| Compound | Symmetry | Theory | Result |
|---|---|---|---|
| tetragonal YCuAs₂ | P4/nmm | r2SCAN, harmonic | min ω_opt(Γ) (r2SCAN, < 0 if imaginary) 26 cm⁻¹; frequency of the top phonon branch at Γ at the r2SCAN level, ignoring LO-TO splitting 213 cm⁻¹; r2SCAN frequency of the softest cell-doubling mode (imaginary shown as negative) -20 cm⁻¹; max. imag. phonon freq. (r2SCAN, listed as negative, 0 if none) -20 cm⁻¹; highest r2SCAN phonon frequency 220 cm⁻¹ |
| monoclinic Be₂Sn₂As₃P | C2 | r2SCAN+rVV10 | theoretical energy band gap 0.95 eV |